{"formula": "B6 Ba1 Rh12", "sg": "R-3m", "xc": "r²SCAN", "D(EF) [per eV per atom]": 0.78}
{"formula": "La2 Mg1 O6 Rh1", "sg": "P-1", "xc": "r²SCAN", "average Bader volume of La [Å³]": 17.6, "average Bader volume of Mg [Å³]": 4.3, "average Bader volume of Rh [Å³]": 10.3, "average Bader volume of O [Å³]": 12.0}